Relaxed structures from a DFT study of As on Ga's site at the P core of the Lomer edge dislocation in GaP (F-43m)

They can include metastable forms and reference structures, such as a clean host or a free molecule. Learned potentials proposed many of the starting structures, and made any amorphous part.

The defect in the dipole's cell (AsGa279P280), relaxed in r2SCAN:
560
Lattice="19.1433 -19.3605 -1.9294 19.1434 19.3605 1.9258 0 0 15.4207" pbc="T T T"
Ga 19.168 -17.3 -0.014
P 17.37 -15.859 -0.001
P 21.187 -15.907 -0.004
Ga 19.658 -11.758 0.002
Ga 23.506 -11.782 0.01
Ga 15.905 -11.666 -0.001
Ga 12.154 -11.52 -0.01
P 21.596 -10.377 0.001
P 25.501 -10.443 0.004
P 10.213 -10.264 -0.006
P 14.074 -10.259 -0.002
P 17.817 -10.331 0
Ga 8.289 -6.415 -0.001
Ga 12.112 -6.412 -0.002
Ga 15.864 -6.308 -0.001
Ga 19.585 -6.218 -0.002
Ga 23.443 -6.205 -0.002
Ga 31.291 -6.165 0.014
Ga 27.369 -6.129 -0.001
P 10.199 -5.159 -0.001
P 6.452 -5.022 -0.002
P 13.948 -5.023 -0.001
P 17.65 -4.838 -0.002
P 21.463 -4.825 -0.002
P 25.348 -4.771 -0.002
P 33.304 -4.827 0.03
P 29.338 -4.667 0.001
Ga 8.989 -1.187 -0.002
Ga 11.411 -1.188 -0.001
Ga 5.313 -0.786 -0.005
Ga 15.085 -0.79 -0.002
Ga 1.451 -0.704 -0.012
Ga 18.943 -0.714 -0.002
Ga 22.829 -0.67 -0.002
Ga 35.866 -0.659 -0.018
Ga 26.78 -0.577 -0.001
Ga 31.914 -0.587 -0.001
P 18.787 -18.639 1.926
Ga 17.588 -14.501 1.926
Ga 21.397 -14.548 1.925
P 23.408 -13.193 1.925
P 19.546 -13.131 1.926
P 15.837 -12.992 1.926
Ga 10.21 -8.974 1.926
Ga 14.061 -8.966 1.926
Ga 17.817 -8.991 1.926
Ga 21.596 -8.987 1.926
Ga 25.488 -9.013 1.926
P 8.274 -7.71 1.926
P 12.135 -7.703 1.926
P 15.94 -7.622 1.926
P 19.684 -7.585 1.926
P 23.529 -7.606 1.926
P 27.419 -7.561 1.927
Ga 10.201 -3.879 1.926
Ga 6.57 -3.713 1.926
Ga 13.831 -3.714 1.926
Ga 17.459 -3.481 1.926
Ga 21.28 -3.451 1.925
Ga 25.219 -3.373 1.925
Ga 33.471 -3.383 1.924
Ga 29.344 -3.23 1.925
P 8.445 -2.426 1.926
P 11.957 -2.427 1.926
P 4.912 -2.125 1.925
P 15.491 -2.127 1.926
P 19.28 -2.064 1.926
P 23.141 -2.033 1.926
P 35.556 -2.037 1.912
P 27.15 -1.93 1.926
P 31.548 -1.934 1.927
Ga 7.852 1.831 1.926
Ga 12.553 1.83 1.926
Ga 3.88 2.016 1.924
Ga 16.529 2.011 1.926
Ga 20.39 2.058 1.926
Ga 24.177 2.117 1.926
Ga 34.539 2.121 1.927
Ga 27.705 2.572 1.924
Ga 31.006 2.572 1.926
P 10.206 2.982 1.927
P 5.986 3.333 1.926
P 14.425 3.326 1.926
P 18.375 3.438 1.926
P 22.195 3.49 1.926
P 25.761 3.768 1.925
P 32.95 3.765 1.923
P 29.355 4.117 1.924
Ga 8.268 7.413 1.931
Ga 12.146 7.408 1.928
Ga 16.067 7.549 1.927
Ga 19.905 7.586 1.926
Ga 23.652 7.69 1.924
Ga 27.414 7.851 1.922
P 10.205 8.874 1.931
P 14.065 8.895 1.928
P 17.966 8.967 1.926
P 21.738 9.024 1.924
P 25.482 9.099 1.923
Ga 16.096 13.135 1.93
Ga 19.956 13.145 1.922
Ga 23.673 13.062 1.92
P 18.069 14.533 1.926
P 21.884 14.535 1.916
Ga 19.658 -11.759 3.849
Ga 23.505 -11.783 3.84
P 21.595 -10.378 3.849
P 25.501 -10.445 3.846
P 23.607 11.741 3.849
P 20.266 17.304 3.848
Ga 19.168 -17.3 3.865
P 17.37 -15.859 3.853
P 21.187 -15.907 3.854
Ga 15.905 -11.666 3.853
Ga 12.153 -11.52 3.862
P 10.213 -10.264 3.858
P 14.073 -10.259 3.854
P 17.817 -10.331 3.852
Ga 8.292 -6.416 3.853
Ga 12.114 -6.413 3.854
Ga 15.865 -6.307 3.854
Ga 19.587 -6.217 3.853
Ga 23.446 -6.205 3.853
Ga 27.376 -6.126 3.853
Ga 31.317 -6.136 3.852
P 10.201 -5.159 3.854
P 6.456 -5.024 3.854
P 13.949 -5.022 3.854
P 17.652 -4.838 3.853
P 21.465 -4.825 3.853
P 25.353 -4.769 3.853
P 33.345 -4.779 3.852
P 29.349 -4.66 3.853
Ga 8.99 -1.187 3.854
Ga 11.412 -1.188 3.854
Ga 5.316 -0.788 3.855
Ga 15.085 -0.79 3.854
Ga 1.464 -0.71 3.855
Ga 18.943 -0.714 3.853
Ga 22.829 -0.67 3.853
Ga 35.878 -0.67 3.852
Ga 26.781 -0.577 3.853
Ga 31.925 -0.578 3.852
P 7.419 0.516 3.854
P 12.985 0.515 3.854
P 3.513 0.671 3.855
P 16.893 0.665 3.853
P 20.769 0.712 3.853
P 24.657 0.783 3.853
P 34.051 0.782 3.852
P 28.233 1.291 3.852
P 30.474 1.29 3.852
Ga 10.205 4.446 3.854
Ga 6.147 4.715 3.854
Ga 14.264 4.709 3.854
Ga 18.164 4.804 3.854
Ga 21.978 4.851 3.853
Ga 25.661 5.092 3.853
Ga 33.048 5.091 3.852
Ga 29.353 5.365 3.853
P 8.245 5.965 3.854
P 12.167 5.962 3.854
P 16.154 6.153 3.854
P 20.018 6.218 3.853
P 23.724 6.365 3.853
P 27.42 6.571 3.853
P 31.287 6.567 3.852
Ga 10.198 10.313 3.86
Ga 14.071 10.323 3.856
Ga 17.962 10.356 3.855
Ga 21.733 10.366 3.851
Ga 25.486 10.395 3.851
P 16.025 11.736 3.858
P 12.128 11.773 3.867
P 19.864 11.773 3.851
Ga 18.274 15.908 3.854
Ga 22.084 15.884 3.85
Ga 21.443 -14.497 5.749
P 18.795 -18.611 5.82
Ga 17.596 -14.488 5.773
P 23.44 -13.164 5.764
P 19.558 -13.123 5.773
P 15.839 -12.99 5.781
Ga 10.207 -8.967 5.783
Ga 14.065 -8.966 5.782
Ga 17.82 -8.993 5.781
Ga 21.596 -8.992 5.779
Ga 25.484 -9.02 5.777
P 8.271 -7.705 5.783
P 12.137 -7.703 5.782
P 15.943 -7.623 5.781
P 19.686 -7.587 5.78
P 23.529 -7.609 5.779
P 27.416 -7.565 5.777
Ga 10.2 -3.879 5.782
Ga 6.57 -3.714 5.782
Ga 13.831 -3.714 5.782
Ga 17.459 -3.481 5.781
Ga 21.28 -3.451 5.781
Ga 25.219 -3.373 5.78
Ga 33.471 -3.383 5.781
Ga 29.343 -3.23 5.78
P 8.445 -2.426 5.782
P 11.957 -2.426 5.782
P 4.912 -2.125 5.784
P 15.491 -2.127 5.781
P 19.28 -2.064 5.781
P 23.141 -2.033 5.78
P 35.556 -2.037 5.792
P 27.15 -1.93 5.78
P 31.548 -1.935 5.778
Ga 7.851 1.831 5.783
Ga 12.553 1.83 5.782
Ga 3.88 2.016 5.786
Ga 16.529 2.011 5.781
Ga 20.39 2.058 5.781
Ga 24.177 2.117 5.781
Ga 34.539 2.121 5.777
Ga 27.705 2.572 5.781
Ga 31.006 2.572 5.779
P 10.206 2.981 5.782
P 5.986 3.333 5.782
P 14.425 3.326 5.782
P 18.376 3.438 5.781
P 22.195 3.49 5.781
P 25.761 3.768 5.781
P 32.95 3.766 5.781
P 29.355 4.117 5.781
Ga 8.266 7.41 5.779
Ga 12.146 7.406 5.781
Ga 16.068 7.548 5.781
Ga 19.906 7.586 5.781
Ga 23.651 7.691 5.781
Ga 27.413 7.853 5.783
P 10.203 8.867 5.78
P 14.067 8.892 5.781
P 17.968 8.966 5.782
P 21.738 9.026 5.781
P 25.481 9.102 5.782
Ga 16.108 13.146 5.782
Ga 19.964 13.14 5.781
Ga 23.681 13.055 5.78
P 18.085 14.533 5.781
P 21.895 14.526 5.781
Ga 19.308 -17.175 7.703
P 17.414 -15.846 7.693
P 21.281 -15.825 7.673
Ga 19.663 -11.764 7.706
Ga 23.507 -11.785 7.703
Ga 15.911 -11.667 7.71
Ga 12.153 -11.515 7.711
P 21.597 -10.38 7.706
P 25.502 -10.445 7.705
P 10.213 -10.261 7.71
P 14.078 -10.26 7.71
P 17.822 -10.333 7.708
Ga 8.288 -6.413 7.71
Ga 12.113 -6.411 7.71
Ga 15.866 -6.308 7.709
Ga 19.586 -6.219 7.708
Ga 23.443 -6.208 7.707
Ga 31.29 -6.166 7.691
Ga 27.368 -6.132 7.705
P 10.199 -5.158 7.71
P 6.451 -5.021 7.711
P 13.949 -5.022 7.709
P 17.652 -4.838 7.708
P 21.463 -4.826 7.708
P 25.348 -4.772 7.707
P 33.304 -4.827 7.675
P 29.337 -4.668 7.704
Ga 8.989 -1.187 7.71
Ga 11.411 -1.188 7.71
Ga 5.313 -0.786 7.714
Ga 15.085 -0.79 7.709
Ga 1.451 -0.704 7.721
Ga 18.943 -0.714 7.708
Ga 22.829 -0.67 7.708
Ga 35.866 -0.659 7.721
Ga 26.78 -0.577 7.706
Ga 31.913 -0.587 7.706
P 7.42 0.518 7.712
P 12.985 0.514 7.709
P 3.513 0.675 7.717
P 16.893 0.665 7.708
P 20.77 0.711 7.708
P 24.658 0.783 7.708
P 34.046 0.787 7.708
P 28.237 1.289 7.708
P 30.477 1.289 7.706
Ga 10.211 4.448 7.707
Ga 6.162 4.721 7.705
Ga 14.267 4.709 7.709
Ga 18.166 4.804 7.709
Ga 21.98 4.851 7.709
Ga 25.666 5.09 7.71
Ga 33.066 5.064 7.727
Ga 29.36 5.36 7.712
P 8.254 5.97 7.707
P 12.171 5.964 7.709
P 16.156 6.153 7.709
P 20.02 6.218 7.709
P 23.727 6.364 7.709
P 31.303 6.549 7.717
P 27.426 6.567 7.711
Ga 10.197 10.311 7.702
Ga 14.071 10.323 7.707
Ga 17.961 10.357 7.708
Ga 21.733 10.367 7.71
Ga 25.485 10.397 7.71
P 16.025 11.736 7.705
P 23.605 11.743 7.712
P 12.127 11.772 7.697
P 19.863 11.773 7.711
Ga 18.274 15.908 7.709
Ga 22.084 15.884 7.711
P 20.266 17.304 7.713
P 18.962 -18.362 9.636
Ga 17.601 -14.502 9.636
Ga 21.44 -14.507 9.636
P 23.439 -13.169 9.635
P 19.558 -13.129 9.636
P 15.847 -12.994 9.637
Ga 10.207 -8.966 9.637
Ga 14.065 -8.965 9.637
Ga 17.821 -8.994 9.636
Ga 21.597 -8.993 9.635
Ga 25.484 -9.02 9.635
P 8.271 -7.705 9.638
P 12.138 -7.702 9.637
P 15.944 -7.623 9.636
P 19.687 -7.587 9.636
P 23.528 -7.609 9.635
P 27.414 -7.565 9.634
Ga 10.195 -3.878 9.637
Ga 6.559 -3.708 9.638
Ga 13.83 -3.714 9.636
Ga 17.458 -3.481 9.636
Ga 21.278 -3.452 9.636
Ga 33.355 -3.468 9.603
Ga 25.21 -3.376 9.635
Ga 29.314 -3.24 9.633
P 8.438 -2.424 9.637
P 11.955 -2.429 9.636
P 35.392 -2.153 9.587
P 4.897 -2.121 9.643
P 15.49 -2.127 9.636
P 19.279 -2.064 9.636
P 23.138 -2.033 9.635
P 31.501 -1.954 9.622
P 27.138 -1.933 9.634
Ga 7.872 1.837 9.636
Ga 12.556 1.831 9.637
Ga 3.916 2.032 9.637
Ga 16.532 2.011 9.636
Ga 20.394 2.058 9.636
Ga 24.183 2.117 9.636
Ga 34.621 2.083 9.638
Ga 27.719 2.568 9.639
Ga 31.026 2.557 9.639
P 10.216 2.984 9.636
P 6.014 3.343 9.635
P 14.429 3.327 9.637
P 18.379 3.437 9.636
P 22.2 3.489 9.636
P 25.773 3.764 9.637
P 29.376 4.107 9.639
Ga 8.271 7.413 9.634
Ga 12.147 7.408 9.636
Ga 16.068 7.549 9.636
Ga 19.906 7.586 9.637
Ga 23.652 7.69 9.636
Ga 27.415 7.853 9.637
P 10.207 8.874 9.633
P 14.066 8.895 9.635
P 17.966 8.967 9.636
P 21.739 9.024 9.637
P 25.482 9.1 9.637
Ga 16.096 13.135 9.634
Ga 19.956 13.145 9.64
Ga 23.673 13.063 9.641
P 18.068 14.533 9.637
P 21.884 14.536 9.646
P 32.994 3.717 9.66
Ga 19.308 -17.175 11.569
P 17.414 -15.846 11.579
P 21.281 -15.825 11.598
Ga 19.662 -11.764 11.565
Ga 23.507 -11.784 11.567
Ga 15.911 -11.668 11.563
Ga 12.153 -11.515 11.562
P 21.597 -10.38 11.564
P 25.502 -10.445 11.565
P 10.213 -10.261 11.564
P 14.078 -10.26 11.563
P 17.822 -10.333 11.564
Ga 8.287 -6.412 11.565
Ga 12.111 -6.411 11.564
Ga 15.865 -6.308 11.564
Ga 19.585 -6.219 11.564
Ga 23.442 -6.208 11.563
Ga 31.287 -6.164 11.563
Ga 27.365 -6.134 11.563
P 10.198 -5.157 11.564
P 6.45 -5.02 11.565
P 13.948 -5.022 11.564
P 17.651 -4.838 11.564
P 21.462 -4.826 11.563
P 25.345 -4.772 11.563
P 33.295 -4.819 11.563
P 29.331 -4.669 11.563
Ga 8.997 -1.188 11.565
Ga 11.416 -1.191 11.565
As 35.886 -0.895 11.562
Ga 5.335 -0.776 11.565
Ga 15.086 -0.79 11.564
Ga 18.943 -0.714 11.564
Ga 22.829 -0.671 11.563
Ga 1.444 -0.605 11.565
Ga 26.78 -0.581 11.563
Ga 31.914 -0.638 11.562
P 7.439 0.524 11.565
P 12.986 0.514 11.564
P 3.553 0.692 11.566
P 16.894 0.665 11.564
P 20.771 0.711 11.563
P 34.122 0.662 11.562
P 24.66 0.782 11.563
P 28.249 1.276 11.562
P 30.496 1.268 11.563
Ga 10.214 4.45 11.564
Ga 6.167 4.724 11.565
Ga 14.268 4.71 11.564
Ga 18.167 4.804 11.564
Ga 21.981 4.85 11.564
Ga 25.667 5.09 11.563
Ga 33.064 5.079 11.563
Ga 29.362 5.361 11.563
P 8.259 5.973 11.564
P 12.172 5.965 11.564
P 16.156 6.154 11.564
P 20.02 6.218 11.564
P 23.728 6.363 11.563
P 27.428 6.566 11.563
P 31.3 6.558 11.562
Ga 10.197 10.312 11.562
Ga 14.066 10.323 11.563
Ga 17.957 10.357 11.564
Ga 21.731 10.366 11.564
Ga 25.486 10.396 11.564
P 16.019 11.736 11.563
P 23.605 11.74 11.565
P 12.124 11.774 11.559
P 19.86 11.771 11.565
Ga 18.234 15.908 11.567
Ga 22.049 15.906 11.575
P 20.221 17.331 11.59
P 18.795 -18.611 13.452
Ga 17.597 -14.488 13.499
Ga 21.444 -14.497 13.522
P 23.44 -13.164 13.507
P 19.558 -13.123 13.499
P 15.839 -12.99 13.492
Ga 10.206 -8.967 13.491
Ga 14.064 -8.965 13.491
Ga 17.82 -8.993 13.492
Ga 21.596 -8.992 13.492
Ga 25.483 -9.02 13.494
P 8.271 -7.706 13.491
P 12.137 -7.702 13.491
P 15.942 -7.623 13.491
P 19.686 -7.587 13.492
P 23.527 -7.609 13.492
P 27.414 -7.565 13.493
Ga 10.194 -3.878 13.492
Ga 6.559 -3.709 13.492
Ga 13.83 -3.715 13.493
Ga 17.457 -3.481 13.491
Ga 21.277 -3.451 13.491
Ga 33.355 -3.468 13.523
Ga 25.21 -3.375 13.491
Ga 29.314 -3.239 13.492
P 8.438 -2.424 13.491
P 11.955 -2.429 13.493
P 35.392 -2.153 13.537
P 4.897 -2.122 13.487
P 15.489 -2.127 13.491
P 19.278 -2.064 13.491
P 23.137 -2.033 13.491
P 31.501 -1.953 13.503
P 27.138 -1.933 13.492
Ga 7.873 1.837 13.493
Ga 12.556 1.831 13.492
Ga 3.916 2.033 13.493
Ga 16.532 2.011 13.491
Ga 20.394 2.058 13.491
Ga 24.183 2.117 13.491
Ga 34.621 2.084 13.487
Ga 27.719 2.568 13.486
Ga 31.026 2.557 13.487
P 10.216 2.985 13.493
P 6.015 3.343 13.495
P 14.428 3.327 13.492
P 18.378 3.437 13.492
P 22.2 3.489 13.491
P 32.994 3.717 13.465
P 25.773 3.764 13.488
P 29.376 4.107 13.487
Ga 8.271 7.414 13.494
Ga 12.146 7.408 13.493
Ga 16.067 7.549 13.492
Ga 19.905 7.586 13.491
Ga 23.652 7.69 13.49
Ga 27.415 7.852 13.489
P 10.206 8.874 13.493
P 14.065 8.895 13.492
P 17.965 8.967 13.492
P 21.738 9.024 13.491
P 25.482 9.099 13.49
Ga 16.086 13.137 13.492
Ga 19.953 13.144 13.491
Ga 23.673 13.061 13.491
P 18.062 14.53 13.492
P 21.881 14.529 13.491
P 7.42 0.518 15.417
P 12.985 0.514 15.419
P 3.513 0.675 15.413
P 16.893 0.665 15.419
P 20.77 0.711 15.419
P 24.658 0.783 15.419
P 34.047 0.787 15.416
P 28.237 1.289 15.417
P 30.477 1.289 15.419
Ga 10.212 4.45 15.422
Ga 6.162 4.723 15.425
Ga 14.266 4.71 15.42
Ga 18.166 4.804 15.419
Ga 21.98 4.85 15.418
Ga 25.666 5.089 15.416
Ga 33.066 5.064 15.398
Ga 29.36 5.359 15.413
P 8.255 5.972 15.423
P 12.17 5.965 15.421
P 16.155 6.154 15.42
P 20.019 6.218 15.419
P 23.727 6.363 15.417
P 31.303 6.549 15.408
P 27.426 6.566 15.415
Ga 10.196 10.312 15.423
Ga 14.066 10.323 15.421
Ga 17.957 10.357 15.419
Ga 21.731 10.366 15.418
Ga 25.485 10.395 15.417
P 16.018 11.736 15.421
P 23.605 11.74 15.417
P 12.124 11.774 15.425
P 19.86 11.771 15.418
Ga 18.234 15.908 15.416
Ga 22.05 15.906 15.408
P 20.221 17.331 15.392
